DFT results

Cu2NiAlTe4 (I-42m)
functional: DFT (LDA)
density of states within about 0.4 eV of the Fermi level: 0.684 states/eV per atom

La3Pt4Zn3Cd (Cm)
functional: vdW-DF-cx
density of states within about 0.4 eV of the Fermi level: 0.521 states/eV per atom

Y2PtZn5 (P21/m), Ga atom occupying a Zn lattice site (9-fold site), sublattice concentration 1/20
functional: DFT-PBEsol
density of states within about 0.4 eV of the Fermi level: 0.478 states/eV per atom

Zr3CN (R3m), Hf substituting for Zr (next to 3 N), 1 in 21
functional: DFT-PBEsol
density of states within about 0.4 eV of the Fermi level: 0.541 states/eV per atom

CaTa26C27 (Fm-3m)
functional: GAM
density of states within about 0.4 eV of the Fermi level: 0.292 states/eV per atom

Co2WSi2 (Fmmm)
functional: r²SCAN+rVV10
density of states within about 0.4 eV of the Fermi level: 0.647 states/eV per atom

D0a NbPt3
functional: r²SCAN+rVV10
density of states within about 0.4 eV of the Fermi level: 0.562 states/eV per atom

Ti2FeIr (Fm-3m)
functional: MGGAC
density of states within about 0.4 eV of the Fermi level: 0.494 states/eV per atom
spin polarisation near the Fermi level: 49.52 %
largest spin moment on one atom: 1.783 μB

FeAl (Pm-3m), Sb atom occupying an Al lattice site, sublattice concentration 1/16
functional: TM
density of states within about 0.4 eV of the Fermi level: 1.072 states/eV per atom
spin polarisation near the Fermi level: -52.24 %
net spin moment of the cell: 8.027 μB
largest spin moment on one atom: 0.863 μB

YPd6Sb4 (P-6m2), neutral Sb vacancy (6-fold site), 33-atom cell
functional: DFT-PBEsol
density of states within about 0.4 eV of the Fermi level: 0.479 states/eV per atom

SrAl5Ga (P4mm)
functional: DFT-PBEsol
density of states within about 0.4 eV of the Fermi level: 0.316 states/eV per atom

Zr8NO3 (C2/m), neutral vacancy on the Zr sublattice (site 1 of 3), simulation box of 36 atoms
functional: DFT-HSE06
density of states within about 0.4 eV of the Fermi level: 0.356 states/eV per atom

TiPtCu2 (P21/m)
functional: DFT-r2SCAN
remark: doubtful: the average over energy may be far from the value at the Fermi level itself, and can even change the other way
density of states within about 0.4 eV of the Fermi level: 0.537 states/eV per atom

Sc2TiB6 (P-31m), Zr atom occupying a Sc lattice site, sublattice concentration 1/12
functional: MS0
density of states within about 0.4 eV of the Fermi level: 0.244 states/eV per atom

Zr4BN2 (Cmcm), C substituting for N, 1 in 12
functional: DFT-r2SCAN
density of states within about 0.4 eV of the Fermi level: 0.412 states/eV per atom

Mg5Pd4Ni (P4/mmm), Pt atom occupying a Pd lattice site (next to 8 Mg, 1 Ni and 5 Pd), sublattice concentration 1/16
functional: DFT-r2SCAN
density of states within about 0.4 eV of the Fermi level: 0.329 states/eV per atom

SrY2Sn9 (P4/mmm)
functional: HISS
density of states within about 0.4 eV of the Fermi level: 0.394 states/eV per atom

Y2FeAl4Ga2 (I4/mmm)
functional: DFT-HSE06
density of states within about 0.4 eV of the Fermi level: 0.268 states/eV per atom
spin polarisation near the Fermi level: -14.73 %
largest spin moment on one atom: 2.702 μB

Ba2PdZn3Ga4 (P-4m2), neutral vacancy on the Ba sublattice, simulation box of 30 atoms
functional: BEEF-vdW
density of states within about 0.4 eV of the Fermi level: 0.470 states/eV per atom

AlB2-type YB2, Bi atom occupying an Y lattice site, sublattice concentration 1/8
functional: DFT-r2SCAN
density of states within about 0.4 eV of the Fermi level: 0.281 states/eV per atom

La2Al4SnSi3 (Amm2)
functional: DFT-PBEsol
density of states within about 0.4 eV of the Fermi level: 0.553 states/eV per atom
highest zone-centre vibration of the computed cell: 358.5 cm⁻¹
energy of mixing from LaAl2Si2 and LaAl2Sn2 in the I4/mmm structure: 19.76 meV/atom

Ti5Cu (Cmmm), Pt substituting for Cu, 1 in 6
functional: optPBE-vdW
density of states within about 0.4 eV of the Fermi level: 1.513 states/eV per atom

D0c Pt3Al, Pb atom occupying a Pt lattice site (site 1 of 2), sublattice concentration 1/24
functional: DFT-HSE06
density of states within about 0.4 eV of the Fermi level: 0.330 states/eV per atom

LaPdP (P63/mmc), Pt atom occupying a Pd lattice site, sublattice concentration 1/8
functional: r²SCAN+SOC
remark: doubtful
density of states within about 0.4 eV of the Fermi level: 0.301 states/eV per atom